First-principles data

| crystal | symmetry | system | functional | result |
|---|---|---|---|---|
| MgHg₃Te₄ | P4̄3m | (210) slab, Hg (out of MgHg) termination above a half-occupied layer of Te, a half-occupied layer of Hg and 2 Te, from the bulk band edges | HSE | VBM depth below vacuum 5.35 eV |
| SrMn₄O₈ | C2/m | neutral Mn-site vacancy, site 4i at 0.26 0 0.52, Mn-rich | r2SCAN+U | ΔM_net -7 Bohr magnetons |